Calculated properties

Calculations on the (11-20) facet of CFO$_3$RbSr (P-6m2, No. 187) (7.9-Å-thick slab) with r2SCAN yield an E$_{surf}$ of 0.5 J m-2.

Calculations on the (110) facet of ZrSiO$_4$ (zirconium orthosilicate) (I4$_1$/amd, No. 141) (9.4-Å-thick slab) with r²SCAN+rVV10 (remark: doubtful: it includes the strain energy of another functional's geometry) yield an E$_{surf}$ of 1.6 J m-2.

With SevenNet-0 (machine-learned potential), we obtain for the (010) facet of AlAsN$_2$O (Cc, No. 9) (8.7-Å-thick slab) an E$_{surf}$ of 1.4 J m-2.

With MACE-MPA-0 (machine-learned potential), we obtain for the (100) facet of orthorhombic zinc monoarsenide (8.6-Å-thick slab) an E$_{surf}$ of 0.4 J m-2.

Calculations on the (11-20) facet of ordered PbS$_{0.5}$Se$_{0.5}$ (R-3m, No. 166) (4.2-Å-thick slab) with PBE yield an E$_{surf}$ of 0.2 J m-2.

Calculations on the (11-20) surface of TaNbC2 (P-6m2) (6.1 Å film) with PET-OMat-S (machine-learned potential) yield an E$_{surf}$ of 2.3 J m-2.

Calculations on the (010) facet of BaS$_2$ (barium disulfide) (C2/c, No. 15) (7.2-Å-thick slab) with PBE+D4 (remark: doubtful: it includes the strain energy of another functional's geometry) yield an E$_{surf}$ of 0.7 J m-2.

With SCAN, we obtain for the (10-10) facet of wurtzite aluminium arsenide (10.4-Å-thick slab) (remark: doubtful: it includes the strain energy of another functional's geometry) an E$_{surf}$ of 0.8 J m-2.